Simulation summary

r2SCAN run on LuPd3 (space group Pm-3m), r2SCAN structure finished: ρλ at constant λ = 13.5 ×10⁻¹⁶ Ω m²
r2SCAN on r2SCAN+rVV10 geometries run on a-SiC:H with 42 at.% H (modeled as Si40C44H60), reaction Si-Si + HF → Si-F + H-Si of one molecule with one Si-Si bond, attack at Si bearing 3 C and 1 Si, leaving Si bearing 3 C and 1 Si at 101°, 110° and 119° to the reacting bond, one 2.47 Å bond chosen for low transition-state energy (remark: not checked against measurements; the glass is a bond-switching model) finished: pre-reactive complex energy relative to the separated reactants (free molecule and empty glass) = 0.35 eV
transition-state theory on r2SCAN+rVV10 (no better than guessing on published processes) run on bare Ru(0001) versus dried amorphous SiO2, with strained, exposed Si and 1.4 free OH per nm², initial uptake of tricarbonyl(trimethylenemethane)ruthenium with no inhibitor, at 10 Pa precursor (remark: this method missed its lab check on sticking probabilities; first steps on ideal surfaces, not a film's selectivity; one patch of a glass that a learned potential made; the slab has a lower form; this approach missed its lab check on selectivity; uptake on Ru(0001) may be too high; uptake on dried SiO2 is rough) finished: log10 of the uptake rate on Ru(0001) over that on dried SiO2 (150 °C) = 9.1
r2SCAN+rVV10 run on lone Pt atom on a substrate-free pristine 1T-HfS2 single layer, adsorption site, 48-atom periodic sheet finished: E_HOMO − E_vac (atom side) = -6.24 eV, energy of the lowest unoccupied state referenced to the atom-side vacuum level = -4.99 eV
vdW-DF2 run on acetone adsorbed on bare NiSi(010), in the setting Pnma, whose b is the shortest axis, molecularly adsorbed at 0.89 per nm² (remark: not checked against measurements; the thin slab distorts; the surface is metastable, as it has a lower form) finished: E_ads (negative for stable adsorption) = -1.55 eV
ωB97M(2)//PBE0-D3(BJ) run on gas-phase reaction SbH2F → SbH + HF (remark: not checked against measurements) finished: molar enthalpy of reaction, Δ_rH_m, at 298 K = 121.9 kJ/mol
PBEsol + defect scattering theory run on molybdenum disilicide (space group I4/mmm), Ga incorporated on the Si sublattice (GaSi) (remark: not checked against measurements; only the initial slope, as a whole at.% may add far less; may not be converged with the cell's size) finished: Δρ0,avg/c in the dilute limit = 9.74 μΩ cm per at.%
RPBE run on interstitial B at the Σ5 (310)[001] symmetric tilt grain boundary in bcc Mo, one B atom per 0.31 nm² of boundary, pulled along its normal at 0 K with the lateral lattice held, 52-site bicrystal 5.2 Å across at its narrowest with boundaries 13 Å apart, strain counted from the clean bicrystal's length, tension positive finished: normal stress σ at a strain of 15.75% = 28.4 GPa
r2SCAN+rVV10 run on rock salt AlN with Er on 4.17% of the cation sites, stress-free, one quasi-random Al46Er2N48 cell finished: volume per cation = 17.01 Å3
B3LYP-D4/C-PCM with no outer waters run on aqueous [CrO2Cl2(H2O)2], distorted octahedral, singlet finished: highest harmonic vibrational frequency = 3813 cm^-1
DD-RSH-CAM run on GeSi3 (space group P-4m2), interstitial O (O_i), chemically ordered alloy finished: nearest-neighbour distance dNN of O (neighbour: Si), charge 0 = 1.60 Å
r2SCAN-D4//ωB97X-D3(BJ) run on complex formed between TiI4 and SiCl3 prior to the gas-phase abstraction yielding TiI3 and SiCl3I, multiplicity: doublet (remark: not checked against measurements) finished: relative enthalpy ΔH at 298 K (isolated reactants taken as zero) = -18.3 kJ/mol
ωB97X-D3(BJ) run on gaseous triplet CuH(OH)Cl (remark: a species has a lower, rearranged form; a species is a high-lying triplet, not what would really form) finished: dipole moment μ = 2.56 D
r2SCAN + T-matrix and Boltzmann transport run on zinc-blende aluminum arsenide, Ge incorporated on the As sublattice (GeAs), defects of charge -1 at 1 × 10²⁰ cm⁻³, no scattering by free electrons or holes (remark: this method missed its lab check on dopants that give free carriers; the defect's scattering is probably a little low; the change in the bonds probably reaches beyond the atoms calculated) finished: average inverse relaxation time for phonon-defect scattering at 0.5 THz (force-constant change ΔK only) = 0.0014 ns⁻¹, average inverse relaxation time for phonon-defect scattering at 1 THz (force-constant change ΔK only) = 0.025 ns⁻¹, average inverse relaxation time for phonon-defect scattering at 1.5 THz (force-constant change ΔK only) = 0.14 ns⁻¹, average inverse relaxation time for phonon-defect scattering at 2 THz (force-constant change ΔK only) = 0.70 ns⁻¹, average inverse relaxation time for phonon-defect scattering at 3 THz (force-constant change ΔK only) = 17 ns⁻¹, average inverse relaxation time for phonon-defect scattering at 4 THz (force-constant change ΔK only) = 13 ns⁻¹
r2SCAN run on an O vacancy near the interface of amorphous SiO2 on amorphous InGaZnO4 (model 2), 5.4 Å into the amorphous SiO2 from interface 1, total charge 0, reaction: Si-Si + H2S → Si-SH + H-Si (remark: one path at one site in one model; an end point may not be fully relaxed; the path dips below its start; not checked against measurements) finished: initial-state energy relative to the isolated neutral site and gas-phase H2S = 0.13 eV
a mean-field microkinetic model on rev-vdW-DF2 (worse than guessing on published processes) run on thermal ALD of IrAl on Al/Ir-terminated IrAl(110) from IrCp(CO)2, then Al(CH3)2Cl, then H2, doses: 10 Pa for 2 s then 100 Pa for 10 s then 100 Pa for 10 s, with 5 s purges (remark: this model missed its lab check; the model has no sink for the precursor's carbon, so any that stays limits growth; saturation is unsure, as dense layers rebuild the surface; rests on which adsorbates are assumed to crowd each other; the precursor may go on decomposing, so the real window may end far lower; the film may be impure; by-products leave only because the model's crowding weakens their binding) finished: low-temperature edge of the ALD window for temperatures scanned from 50 to 400 °C = 325 °C
PBEsol run on tungsten disilicide, step edge parallel to [1-10] between (110) terraces, C11b structure, unreconstructed, one layer high, from the vicinal (3 3 -2) surface with terraces 11.7 Å wide, second lowest-energy edge termination in PBEsol at midway chemical potentials, whose least coordinated atom is Si with 5 neighbours, stoichiometric (remark: such dipoles came out smaller than the few measured ones) finished: dipole moment per step-edge period μ_step (positive for a work function decrease) = -0.226 D
LDA run on calcium- and oxygen-doped cubic rocksalt Al0.67Sc0.33N (4.17% of cation sites and 4.17% of anion sites, respectively), stress-free, Al30Sc16Ca2N46O2 SQS supercell, one configuration (remark: the same calculation in r2SCAN+rVV10 missed its lab check) finished: energy relative to the wurtzite phase = 36.8 meV per formula unit
HSE06 (partly with r2SCAN force constants) + T-matrix and Boltzmann transport run on indium gallium zinc oxide (space group R3m), Au incorporated on the Zn sublattice (AuZn), ordered structure, charge state +1, phonon-carrier scattering neglected, defect concentration 1×10²⁰ cm⁻³, directionally averaged (remark: the same calculation in r2SCAN missed its lab check on dopants that give free carriers; the defect's scattering is probably a little low; the real, disordered material conducts heat much less well; probably a little high, from the phonon mesh) finished: relative reduction in κph (300 K) = 33 %, thermal resistivity increment ΔW (300 K) = 19 m K/kW
a collision-limit estimate on r2SCAN-D4//PBE0-D3(BJ) run on gas-phase reaction WOCl4(thf) → WOCl4 + THF, thf: tetrahydrofuran (remark: not checked against measurements) finished: log10 of an upper bound on the high-pressure rate constant in s⁻¹ at 200 °C = 10.4, log10 of an upper bound on the high-pressure rate constant in s⁻¹ at 300 °C = 11.9, log10 of an upper bound on the high-pressure rate constant in s⁻¹ at 400 °C = 12.8
rev-vdW-DF2 run on adsorption layer of NO on the molybdenum/nitrogen-terminated (001) facet of beta-phase Mo2N, periodic surface cell of 1.08 square nanometres (remark: the surface itself rearranges; lies above a mixture of thinner and denser layers in rev-vdW-DF2) finished: work function at a coverage of 13.0 per nm² = 6.33 eV, Bader net charge per adsorbed species (mean) at 13.0/nm² = -0.55 e
harmonic transition-state theory on RPBE//rev-vdW-DF2 run on CH3NH2* → CH3* + NH2* on Si-terminated Mo3Si(110) finished: log10 kf(200 °C) in s⁻¹ = -8.4, log10 kf(300 °C) in s⁻¹ = -4.6, log10 kf(400 °C) in s⁻¹ = -1.9, log10(k_rev/s⁻¹) at 300 °C, per site at unit coverages = -10.3, log10 of the reactive uptake coefficient per gas-surface collision at T = 300 °C = -16.9
LAK run on TiSnSb (space group Fddd), r2SCAN-optimized geometry with lattice parameters a < b < c finished: G/A (ballistic) across (001) = 0.292 ×10¹⁵ S/m², G/A (ballistic) across (100) = 0.365 ×10¹⁵ S/m², G/A (ballistic) across (010) = 0.376 ×10¹⁵ S/m², G/A (ballistic) across (110) = 0.377 ×10¹⁵ S/m², G/A (ballistic) across (101) = 0.363 ×10¹⁵ S/m², G/A (ballistic) across (011) = 0.369 ×10¹⁵ S/m²
r2SCAN with HSE06 band edges run on bixbyite yttrium oxide, interstitial Pt (Pt_i) (remark: a lower state may be missing) finished: zero-phonon transition energy for electron capture by the q = +2 defect = 2.98 eV, Franck–Condon shift for electron capture at charge +2 = 1.62 eV, emission FWHM at 300 K for electron capture in charge state +2 = 0.80 eV
transition-state theory on optB88-vdW//r2SCAN+rVV10 run on amorphous Si3N4 with surface densities of 4.3 NH2 and 4.3 NH per nm², reaction [C4H10O3Si]H* + Hf(NMe2)4 → [C4H10O3Si]Hf(NMe2)3* + HNMe2 (Hf(NMe2)4 = tetrakis(dimethylamido)hafnium) at a full inhibitor layer of butyltrihydroxysilane (bound by Si(nBu)(OH)3 + NH2* → SiC4H11O3* + NH3; 3.4 per nm²), 1.16 nm² surface unit cell, gas-phase pressure of 10 Pa (remark: not checked against measurements; its edge-sharing tetrahedra may be unusually reactive; one patch of a glass that a learned potential made; the slab has a lower form; with estimated vibrations) finished: log10 of net reaction events per site per second at 150 °C, disregarding competing reactions = -2.3, log10 of net reaction events per site per second at 250 °C, disregarding competing reactions = -3.2, log10 of net reaction events per site per second at 350 °C, disregarding competing reactions = -3.7
scalar-relativistic CCSD(T) run on free pair of neutral palladium and cesium atoms, lowest-lying state found, central collision (b = 0), energy in the centre-of-mass frame (remark: not checked against measurements) finished: distance of closest approach at 1 eV = 2.003 Å, distance of closest approach at 3 eV = 1.893 Å, distance of closest approach at 10 eV = 1.705 Å, distance of closest approach at 30 eV = 1.487 Å, distance of closest approach at 100 eV = 1.225 Å, distance of closest approach at 300 eV = 0.988 Å
r2SCAN+rVV10 run on single-layer SnTe with the SnS-type structure, biaxial strain ε = +2%, relaxation started from a polar configuration (remark: not checked against measurements) finished: length of the armchair lattice vector = 4.697 Å, lattice constant along the zigzag direction = 4.591 Å, thickness between the outermost atomic planes = 2.97 Å, off-centre shift of the cations in the armchair direction = 0.315 Å, in-plane 2D polarization = 267 pC/m, mean effective charge of a metal cation over its polar off-centre shift = 5.7 e
ωB97M(2)//PBE0-D3(BJ) run on gas-phase reaction SnCl2(OH)2 → SnCl(OH)2 + Cl finished: bond-breaking enthalpy at 298 K = 361.0 kJ/mol
r2SCAN run on baddeleyite-type hafnium oxide, interstitial H paired with F incorporated on the O sublattice (H_i–F_O), charge 0, at a 3-fold site of O, C1 symmetry, local vibrational mode: the 3rd highest of 3 finished: harmonic vibrational frequency = 998 cm^-1
ωB97X-D3(BJ) run on transition state of the gas-phase reaction HfCp2Cl2 + Si(OH)2(OSiH3)2 → Hf(OSi(OH)(OSiH3)2)Cp2Cl + HCl, singlet path; second reactant: a molecular model of a geminal silanol; surface modeled: silica finished: interatomic distance R(Hf-Cl) of the cleaving bond = 3.35 Å, bond order (Mayer) of the Hf–Cl bond undergoing cleavage = 0.38, interatomic distance R(H-O) of the cleaving bond = 1.12 Å, bond order (Mayer) of the H–O bond undergoing cleavage = 0.51, distance between the Hf and O atoms of the bond being made = 2.13 Å, Mayer bond order of the incipient Hf···O bond = 0.57
harmonic transition-state theory on rev-vdW-DF2 run on *NH2NH → *NH2N + *H over Ru(10-11) (remark: this method missed its lab check on barriers) finished: log10 kf(200 °C) in s⁻¹ = 2.3, log10 kf(300 °C) in s⁻¹ = 4.4, log10 kf(400 °C) in s⁻¹ = 5.9, log10(k_rev/s⁻¹) at 300 °C, per site at unit coverages = 0.8
r2SCAN with spin–orbit coupling + Boltzmann transport run on Mo2CoB2 (space group Immm) (remark: the same calculation in r2SCAN missed its lab check) finished: phonon-limited electrical resistivity along a at 373 K = 28.5 μΩ-cm, electrical resistivity due to phonon scattering at 373 K, current along b = 21.9 μΩ-cm, ρc(373 K), phonon-limited = 36.5 μΩ-cm, ρph,avg at 373 K (average over directions) = 27.7 μΩ-cm